Computed values

With DFT (LDA), we obtain for TiSeS (P-3m1) (+0.8% uniaxial strain along [11-20]) a density of electronic states g(E) within roughly 0.2 eV on either side of the Fermi level of 0.267 states/eV per atom.

With rev-vdW-DF2, we obtain for CuSn3O4 (P4mm) (+1% biaxial strain in the (001) plane) a density of electronic states g(E) within roughly 0.2 eV on either side of the Fermi level of 0.225 states/eV per atom, a strain energy Es of 1.802 meV atom⁻¹ and a ⟨σ∥⟩ (tension positive) of 1.826 GPa.

Calculations on tetragonal RhZr2 (I4/mcm) with DFT (r2SCAN) yield a density of electronic states g(E) within roughly 0.2 eV on either side of the Fermi level of 1.289 states/eV per atom.

Calculations on rhombohedral CHfNTi (R3m) with DFT (r2SCAN) yield a density of electronic states g(E) within roughly 0.2 eV on either side of the Fermi level of 0.282 states/eV per atom and a mean Fermi velocity ⟨vF⟩ of 6.974 10⁵ m/s.

Calculations on orthorhombic Ba2Si3 (Imm2) with DFT-PBEsol yield a density of electronic states g(E) within roughly 0.2 eV on either side of the Fermi level of 0.611 states/eV per atom.

With PBE+SOC, we obtain for tetragonal AlC2GaLu6 (P4/mmm) (remark: doubtful) a density of electronic states g(E) within roughly 0.2 eV on either side of the Fermi level of 0.162 states/eV per atom.

Calculations on trigonal HfPtTe6V (P3m1) (biaxial ε∥ = +1.5%, (0001) plane) with DFT (LDA) yield a density of electronic states g(E) within roughly 0.2 eV on either side of the Fermi level of 0.533 states/eV per atom, a spin polarisation near the Fermi level of 53.28 % and a largest single-site spin moment (m_max) of 1.516 μ_B.

Calculations on trigonal CHf2N (P-3m1) with DFT-PBE yield a density of electronic states g(E) within roughly 0.2 eV on either side of the Fermi level of 0.294 states/eV per atom and a mean Fermi velocity ⟨vF⟩ of 5.419 10⁵ m/s.

Calculations on NiAs-type chromium monotelluride with DFT (r2SCAN) yield a density of electronic states g(E) within roughly 0.2 eV on either side of the Fermi level of 0.366 states/eV per atom, a mean Fermi velocity ⟨vF⟩ of 4.163 10⁵ m/s, a spin polarisation near the Fermi level of 99.84 % and a largest single-site spin moment (m_max) of 3.856 μ_B. In experiments on it, the ordered moment is 2.45 μB (NiAs type, for Cr).

Calculations on orthorhombic B2FeNi (Pmc2_1) with DFT-PBEsol (remark: doubtful) yield a density of electronic states g(E) within roughly 0.2 eV on either side of the Fermi level of 0.218 states/eV per atom.

Calculations on TiTaWMo (Cmm2) (+1.6% biaxial strain in the (010) plane, other dimensions held) with revTPSS yield a density of electronic states g(E) within roughly 0.2 eV on either side of the Fermi level of 1.081 states/eV per atom.

Calculations on tetragonal Au2Be (I4/mmm) with DFT-PBEsol yield a density of electronic states g(E) within roughly 0.2 eV on either side of the Fermi level of 0.238 states/eV per atom, a mean Fermi velocity ⟨vF⟩ of 11.28 10⁵ m/s and a temperature of fusion (T_fus) of 828.7 K.